DFT results

Compound; Symmetry; Case; Method; Remark; Result
SrZrPI; No. 160; Na replacing Sr (NaSr), 1/7 substitution; DFT-HSE06; doubtful: the average over energy may be far from the value at the Fermi level itself, and can even change the other way; DOS within ~0.4 eV of EF 0.309 states/eV per atom
NbWS4; No. 8; -; DFT-r2SCAN; -; DOS within ~0.4 eV of EF 0.354 states/eV per atom
Ga5Al3N6P2; No. 8; -; DFT-HSE06; -; DOS within ~0.4 eV of EF 0.007 states/eV per atom
ScFe4Ga4Al4; No. 139; Tl replacing Al (TlAl), 6.25% Tl substitution; DFT-r2SCAN; -; "DOS within ~0.4 eV of EF 0.476 states/eV per atom; spin polarisation near the Fermi level -28.46 %; total spin magnetic moment of the cell 30.67 Bohr magnetons; maximum spin magnetic moment on a single atom 2.245 Bohr magnetons"